First-principles data

amorphous SiO2 with 4.1 OH per nm², reaction [C2F3O2]* + HfCl4 → Cl* + [C2F3O2]HfCl3 at a full inhibitor layer of CF3COOH (bound by CF3COOH + OH* → C2O2F3* + H2O; 3.4 per nm²), 1.45 nm² cell | r2SCAN+rVV10 (remark: an unconfirmed saddle; one patch of a glass that a learned potential made; the slab has a lower form) | Bader charge of the reacting Si atom at the transition state 3.25 e | Bader charge of the reacting O atom at the transition state -1.34 e | Bader charge of the reacting Hf atom at the transition state 2.48 e | Bader charge of the reacting Cl atom at the transition state -0.71 e